Simulation summary

A Si atom (bonded to 4 O at 1.61 to 1.63 Å; bonded to the added O; 1.6 Å into the amorphous SiO2 from the interface) at an N dangling bond (backed by two Si) with O in place of the N (charge 0; 1.9 Å into the amorphous SiO2 from the interface) in a stack of nitrided SiO2 on Si(001) was studied in HSE06 ΔSCF (remark: atoms' shifts narrowly missed their lab check; one small model of the interface; the frozen core made Si's shifts 12% too large in test molecules), where its ΔBE (Si 2p, same atom, with defect minus without) equals 0.43 eV.